regular O atom (as a self-trapping site) near the interface of SiO2 on the polar faces of 4H-SiC, 0.9 Å inside the amorphous SiO$_{2}$ layer from interface 1, which it forms with the Si face ((0001)) of 4H-SiC, at a site with 2 bonds to Si; DFT-HSE06 (remark: one site in one model; shallow levels aren't counted); stable charge across the gap of 4H-SiC: 0.00 e